Nb6C2ON3 (space group Cm), (001) in-plane biaxial strain of +2.4%, no out-of-plane cell relaxation by r2SCAN+SOC -> DOS near EF (about ±0.4 eV) 0.153 states/eV per atom, energy difference ΔE with respect to the unstrained lattice 26.70 meV atom⁻¹, direction-averaged in-plane stress σip (positive for tension) 14.41 GPa
CdSe (space group P3221), constrained to the HgSe lattice by rVV10 -> DOS near EF (about ±0.4 eV) 0.123 states/eV per atom, highest Gamma-point phonon wavenumber of the calculated cell 179.0 cm⁻¹
SnZr3STe7 (space group P3m1) by HISS+SOC -> DOS near EF (about ±0.4 eV) 0.146 states/eV per atom
Sc3Ni (space group Immm) by DFT-LDA -> DOS near EF (about ±0.4 eV) 1.144 states/eV per atom